Computed values

1. SiH3Cl on Ru/Si-terminated CsCl-type RuSi(110) precovered with 14.4 Si atoms per square nanometre, surface cell area 0.97 nm²: rev-vdW-DF2 internal Si-H bond length of the adsorbate 1.49 angstrom, internal Si-Cl bond length of the adsorbate 2.08 angstrom